First-principles data

We ran r2SCAN with a full core hole on an O atom (neighbours In at 2.12 Å (which has 4 O), In at 2.15 Å (5 O), Zn at 2.15 Å (4 O); 2.22 Å from the defect) at an O vacancy (charge +2; the missing O was bonded to 1 In, 1 Ga and 1 Zn; nearest metals In at 1.8 Å, Zn at 2.1 Å, Ga at 2.5 Å, Zn at 2.8 Å and Zn at 3.1 Å) in low-density amorphous InGaZnO4 (5.24 g/cm³) (remark: such values missed their lab check; a learned potential made the glass; includes a lasting rearrangement of the glass) and found that its shift of the onset of the O K-edge absorption (relative to the same atom without the defect) is -1.02 eV and its shift of the centroid of the O K-edge absorption (relative to the same atom without the defect) is -0.65 eV.